Simulation summary

r2SCAN+rVV10 gives the band of the O-H stretch of OH bonded to Si (mixed with the O-H stretch of OH bonded to B and Hf; 2 modes per cell) at the reacting site after the step B-O-H* + HfCl4 → B-O-HfCl3* + HCl (earlier: BCl3 binds at O-H and loses Cl as HCl, then H2O replaces the grafted group's Cl with OH, releasing HCl (twice)) on (101) surface of α-cristobalite SiO2 with 4.9 Q³ silanols/nm² (1.6 nm² cell) (remark: such values missed their lab check in r2SCAN+rVV10; the product may have lower forms) a harmonic wavenumber of the band's lowest mode of 3764 cm-1 and a harmonic wavenumber of the band's highest mode of 3784 cm-1.